Formula, Space group, Case, Method, Remark, Result
beta-silicon nitride, -, "C-Mg pair (C_Si–Mg_Si), in its lowest form at each charge", HSE06, the supercell may bias an open shell's anisotropy; not checked against measurements, transition level above the valence band top at a hydrostatic volume change of -1.5% (0/-1) 2.114 eV; transition level above the valence band top at a hydrostatic volume change of +1.5% (0/-1) 1.980 eV; transition level above the valence band top at -2% biaxial strain in the (001) plane (0/-1) 2.074 eV; transition level above the valence band top at +2% biaxial strain in the (001) plane (0/-1) 2.065 eV; transition level above the valence band top at -1% strain under uniaxial stress along [100] in the most favourable orientation (0/-1) 2.061 eV; transition level above the valence band top at +1% strain under uniaxial stress along [100] in the most favourable orientation (0/-1) 2.063 eV
wurtzite ZnO, P63mc, "vanadium (V, which isn't a vacancy) on Zn's site, in its lowest form at each charge", HSE06, not checked against measurements, transition level above the valence band top at a hydrostatic volume change of -1.5% (+3/+2) 0.615 eV; transition level above the valence band top at a hydrostatic volume change of +1.5% (+3/+2) 0.851 eV; transition level above the valence band top at -2% biaxial strain in the (001) plane (+3/+2) 0.551 eV; transition level above the valence band top at +2% biaxial strain in the (001) plane (+3/+2) 0.945 eV; transition level above the valence band top at -1% strain under uniaxial stress along [100] in the most favourable orientation (+3/+2) 0.684 eV; transition level above the valence band top at +1% strain under uniaxial stress along [100] in the most favourable orientation (+3/+2) 0.739 eV
cubic gallium(III) phosphide, -, "N-Si pair (N_P–Si_Ga), in its lowest form at each charge", HSE06, not checked against measurements, transition level above the valence band top at a hydrostatic volume change of -1.5% (0/-1) 1.863 eV; transition level above the valence band top at a hydrostatic volume change of +1.5% (0/-1) 1.787 eV; transition level above the valence band top at -2% biaxial strain in the (001) plane in the most favourable orientation (0/-1) 1.691 eV; transition level above the valence band top at +2% biaxial strain in the (001) plane in the most favourable orientation (0/-1) 1.593 eV; transition level above the valence band top at -1% strain under uniaxial stress along [110] in the most favourable orientation (0/-1) 1.719 eV
α-quartz silicon dioxide, -, "Hf-Hf pair (Hf_Si–Hf_Si), in its lowest form at each charge", HSE06, the pair may not be bound; the supercell may bias an open shell's anisotropy; not checked against measurements, transition level above the valence band top at a hydrostatic volume change of -1.5% (0/-1) 7.087 eV; transition level above the valence band top at a hydrostatic volume change of +1.5% (0/-1) 7.042 eV; transition level above the valence band top at -2% biaxial strain in the (001) plane (0/-1) 7.096 eV; transition level above the valence band top at -1% strain under uniaxial stress along [100] in the most favourable orientation (0/-1) 7.071 eV; transition level above the valence band top at +1% strain under uniaxial stress along [100] in the most favourable orientation (0/-1) 7.043 eV
wurtzite gallium(III) nitride, -, "Al-N pair (Al_Ga–Nᵢ), in its lowest form at each charge", HSE06, not checked against measurements, transition level above the valence band top at a hydrostatic volume change of -1.5% (+1/0) 1.883 eV; transition level above the valence band top at a hydrostatic volume change of +1.5% (+1/0) 1.956 eV; transition level above the valence band top at -2% biaxial strain in the (001) plane (+1/0) 1.792 eV; transition level above the valence band top at -1% strain under uniaxial stress along [100] in the most favourable orientation (+1/0) 1.845 eV; transition level above the valence band top at +1% strain under uniaxial stress along [100] in the most favourable orientation (+1/0) 1.885 eV
zircon (ZrSiO₄), -, "Y-Y pair (Y_Zr–Y_Zr), in its lowest form at each charge", HSE06, the pair may not be bound; the supercell may bias an open shell's anisotropy; not checked against measurements, transition level above the valence band top at a hydrostatic volume change of -1.5% (-1/-2) 0.765 eV; transition level above the valence band top at a hydrostatic volume change of +1.5% (-1/-2) 0.755 eV; transition level above the valence band top at -2% biaxial strain in the (001) plane (-1/-2) 0.748 eV; transition level above the valence band top at +2% biaxial strain in the (001) plane (-1/-2) 0.781 eV; transition level above the valence band top at -1% strain under uniaxial stress along [100] in the most favourable orientation (-1/-2) 0.770 eV; transition level above the valence band top at +1% strain under uniaxial stress along [100] in the most favourable orientation (-1/-2) 0.786 eV
carbon, #227, "Be-Si pair (Be_C–Si_C), in its lowest form at each charge", HSE06, -, transition level above the valence band top at a hydrostatic volume change of -1.5% (0/-1) 3.996 eV; transition level above the valence band top at a hydrostatic volume change of +1.5% (0/-1) 3.759 eV; transition level above the valence band top at -2% biaxial strain in the (001) plane in the most favourable orientation (0/-1) 4.021 eV; transition level above the valence band top at +2% biaxial strain in the (001) plane in the most favourable orientation (0/-1) 3.364 eV; transition level above the valence band top at -1% strain under uniaxial stress along [110] in the most favourable orientation (0/-1) 3.954 eV; transition level above the valence band top at +1% strain under uniaxial stress along [110] in the most favourable orientation (0/-1) 3.801 eV
HfSiO4, I41/amd, "La on Hf's site next to interstitial H, in its lowest form at each charge", HSE06, the supercell may bias an open shell's anisotropy; not checked against measurements, transition level above the valence band top at a hydrostatic volume change of -1.5% (+1/0) 0.276 eV; transition level above the valence band top at a hydrostatic volume change of +1.5% (+1/0) 0.255 eV; transition level above the valence band top at -2% biaxial strain in the (001) plane (+1/0) 0.472 eV; transition level above the valence band top at -1% strain under uniaxial stress along [100] in the most favourable orientation (+1/0) 0.310 eV; transition level above the valence band top at +1% strain under uniaxial stress along [100] in the most favourable orientation (+1/0) 0.216 eV
zinc-blende ZnSe, -, "Fe dopant on a Zn site, in its lowest form at each charge", HSE06, a doubtful electronic state; not checked against measurements, transition level above the valence band top at a hydrostatic volume change of -1.5% (+1/0) 0.298 eV; transition level above the valence band top at a hydrostatic volume change of +1.5% (+1/0) 0.319 eV; transition level above the valence band top at -2% biaxial strain in the (001) plane (+1/0) 0.225 eV; transition level above the valence band top at -1% strain under uniaxial stress along [110] (+1/0) 0.258 eV; transition level above the valence band top at +1% strain under uniaxial stress along [110] (+1/0) 0.290 eV
baddeleyite-type hafnia, -, "Ti-vacancy pair (Ti_Hf–V_O), in its lowest form at each charge", HSE06, the supercell may bias an open shell's anisotropy; not checked against measurements, transition level above the valence band top at a hydrostatic volume change of -1.5% (+2/+1) 3.111 eV; transition level above the valence band top at a hydrostatic volume change of +1.5% (+2/+1) 3.061 eV; transition level above the valence band top at -2% biaxial strain in the (001) plane (+2/+1) 3.210 eV; transition level above the valence band top at +2% biaxial strain in the (001) plane (+2/+1) 3.034 eV; transition level above the valence band top at -1% strain under uniaxial stress along [100] (+2/+1) 3.109 eV; transition level above the valence band top at +1% strain under uniaxial stress along [100] (+2/+1) 3.046 eV
diamond cubic silicon, #227, "Se-O pair (Se_Si–Oᵢ), in its lowest form at each charge", HSE06, -, transition level above the valence band top at a hydrostatic volume change of -1.5% (+2/+1) 0.573 eV; transition level above the valence band top at a hydrostatic volume change of +1.5% (+2/+1) 0.581 eV; transition level above the valence band top at -2% biaxial strain in the (001) plane in the most favourable orientation (+2/+1) 0.415 eV; transition level above the valence band top at +2% biaxial strain in the (001) plane in the most favourable orientation (+2/+1) 0.386 eV; transition level above the valence band top at -1% strain under uniaxial stress along [110] in the most favourable orientation (+2/+1) 0.497 eV; transition level above the valence band top at +1% strain under uniaxial stress along [110] in the most favourable orientation (+2/+1) 0.520 eV
A-lanthana, -, "F-Hf pair (F_O–Hf_La), in its lowest form at each charge", HSE06, "the supercell may bias an open shell's anisotropy; unreliable, as a carrier is only weakly bound; not checked against measurements", transition level above the valence band top at a hydrostatic volume change of -1.5% (+1/-1) 4.804 eV; transition level above the valence band top at a hydrostatic volume change of +1.5% (+1/-1) 4.763 eV; transition level above the valence band top at +2% biaxial strain in the (001) plane (+1/-1) 4.599 eV; transition level above the valence band top at -1% strain under uniaxial stress along [100] in the most favourable orientation (+1/-1) 4.756 eV; transition level above the valence band top at +1% strain under uniaxial stress along [100] in the most favourable orientation (+1/-1) 4.756 eV
zinc-blende GaAs, F-43m, "Hf on Ga's site, in its lowest form at each charge", HSE06, -, transition level above the valence band top at a hydrostatic volume change of -1.5% (+1/0) 1.279 eV; transition level above the valence band top at -2% biaxial strain in the (001) plane in the most favourable orientation (+1/0) 1.130 eV; transition level above the valence band top at -1% strain under uniaxial stress along [110] in the most favourable orientation (+1/0) 1.208 eV
bixbyite indium(III) oxide, -, "Mg-vacancy pair (Mg_In–V_In), in its lowest form at each charge", HSE06, the pair may not be bound; the supercell may bias an open shell's anisotropy; its two charges lie on unlike sites or axes; not checked against measurements, transition level above the valence band top at a hydrostatic volume change of -1.5% (-1/-3) 2.628 eV; transition level above the valence band top at a hydrostatic volume change of +1.5% (-1/-3) 2.515 eV; transition level above the valence band top at -2% biaxial strain in the (001) plane in the most favourable orientation (-1/-3) 2.624 eV; transition level above the valence band top at -1% strain under uniaxial stress along [110] in the most favourable orientation (-1/-3) 2.601 eV; transition level above the valence band top at +1% strain under uniaxial stress along [110] in the most favourable orientation (-1/-3) 2.564 eV
beta-Ga2O3, C2/m, "Ti on Ga's site next to Zn on Ga's site, in its lowest form at each charge", HSE06, the supercell may bias an open shell's anisotropy; its two charges lie on unlike sites or axes; not checked against measurements, transition level above the valence band top at a hydrostatic volume change of -1.5% (0/-1) 4.093 eV; transition level above the valence band top at a hydrostatic volume change of +1.5% (0/-1) 4.034 eV; transition level above the valence band top at -2% biaxial strain in the (001) plane (0/-1) 4.111 eV; transition level above the valence band top at -1% strain under uniaxial stress along [100] (0/-1) 4.066 eV; transition level above the valence band top at +1% strain under uniaxial stress along [100] (0/-1) 4.058 eV
m-zirconium dioxide, -, "Ga-vacancy pair (Ga_Zr–V_O), in its lowest form at each charge", HSE06, its two charges lie on unlike sites or axes; not checked against measurements, transition level above the valence band top at a hydrostatic volume change of -1.5% (+1/-1) 3.799 eV; transition level above the valence band top at a hydrostatic volume change of +1.5% (+1/-1) 3.758 eV; transition level above the valence band top at -2% biaxial strain in the (001) plane (+1/-1) 3.909 eV; transition level above the valence band top at +2% biaxial strain in the (001) plane (+1/-1) 3.738 eV; transition level above the valence band top at -1% strain under uniaxial stress along [100] (+1/-1) 3.803 eV; transition level above the valence band top at +1% strain under uniaxial stress along [100] (+1/-1) 3.742 eV
wurtzite aluminum nitride, #186, "Hf-vacancy pair (Hf_Al–V_N), in its lowest form at each charge", HSE06, not checked against measurements, transition level above the valence band top at a hydrostatic volume change of -1.5% (0/-1) 4.300 eV; transition level above the valence band top at a hydrostatic volume change of +1.5% (0/-1) 4.251 eV; transition level above the valence band top at -2% biaxial strain in the (001) plane (0/-1) 4.407 eV; transition level above the valence band top at +2% biaxial strain in the (001) plane (0/-1) 4.056 eV; transition level above the valence band top at -1% strain under uniaxial stress along [100] in the most favourable orientation (0/-1) 4.308 eV; transition level above the valence band top at +1% strain under uniaxial stress along [100] in the most favourable orientation (0/-1) 4.240 eV
rutile GeO2, P42/mnm, "Ga on Ge's site next to Si on Ge's site, in its lowest form at each charge", HSE06, the supercell may bias an open shell's anisotropy; not checked against measurements, transition level above the valence band top at a hydrostatic volume change of -1.5% (0/-1) 0.317 eV; transition level above the valence band top at a hydrostatic volume change of +1.5% (0/-1) 0.356 eV; transition level above the valence band top at -2% biaxial strain in the (001) plane (0/-1) 0.315 eV; transition level above the valence band top at +2% biaxial strain in the (001) plane (0/-1) 0.379 eV; transition level above the valence band top at -1% strain under uniaxial stress along [100] (0/-1) 0.339 eV; transition level above the valence band top at +1% strain under uniaxial stress along [100] (0/-1) 0.346 eV
CuAu-I ordered In₀.₅Ga₀.₅As, #115, "S-vacancy pair (S_As–V_In), an ordered alloy, in its lowest form at each charge", HSE06, not checked against measurements, transition level above the valence band top at a hydrostatic volume change of -1.5% (-1/-2) 0.478 eV; transition level above the valence band top at a hydrostatic volume change of +1.5% (-1/-2) 0.469 eV; transition level above the valence band top at -2% biaxial strain in the (001) plane (-1/-2) 0.508 eV; transition level above the valence band top at +2% biaxial strain in the (001) plane (-1/-2) 0.425 eV; transition level above the valence band top at -1% strain under uniaxial stress along [100] of the tetragonal cell in the most favourable orientation (-1/-2) 0.485 eV; transition level above the valence band top at +1% strain under uniaxial stress along [100] of the tetragonal cell in the most favourable orientation (-1/-2) 0.472 eV
magnesia, #225, "Ga-Ga pair (Ga_Mg–Ga_Mg), in its lowest form at each charge", HSE06, the pair may not be bound; not checked against measurements, transition level above the valence band top at a hydrostatic volume change of -1.5% (+2/0) 5.374 eV; transition level above the valence band top at a hydrostatic volume change of +1.5% (+2/0) 5.184 eV; transition level above the valence band top at -2% biaxial strain in the (001) plane in the most favourable orientation (+2/0) 5.413 eV; transition level above the valence band top at +2% biaxial strain in the (001) plane in the most favourable orientation (+2/0) 5.092 eV; transition level above the valence band top at -1% strain under uniaxial stress along [110] in the most favourable orientation (+2/0) 5.277 eV; transition level above the valence band top at +1% strain under uniaxial stress along [110] in the most favourable orientation (+2/0) 5.185 eV
rhombohedral perovskite LAO, -, "F-vacancy pair (F_O–V_La), in its lowest form at each charge", HSE06, "rough, as the host's stress is far from linear; the supercell may bias an open shell's anisotropy; not checked against measurements", transition level above the valence band top at a hydrostatic volume change of -1.5% (-1/-2) 0.629 eV; transition level above the valence band top at a hydrostatic volume change of +1.5% (-1/-2) 0.635 eV; transition level above the valence band top at +2% biaxial strain in the (001) plane (-1/-2) 0.605 eV; transition level above the valence band top at -1% strain under uniaxial stress along [100] in the most favourable orientation (-1/-2) 0.556 eV